Computed values

According to PBE, CaMgF₄ (space group P4/mmm) (remark: doubtful: it includes the strain energy of another functional's geometry) has a formation energy referenced to the Fm3̄m phases of CaF₂ and MgF₂ of 42.51 meV per atom.